2H-molybdenum disulfide, F_S–N_S, 2H polytype, at the measured lattice, charge -1, Cs symmetry by PBEsol -> average N–Mo bond length over 3 bonds to the defect N 1.970 Å, average F–Mo bond length over 2 bonds to the defect F 2.183 Å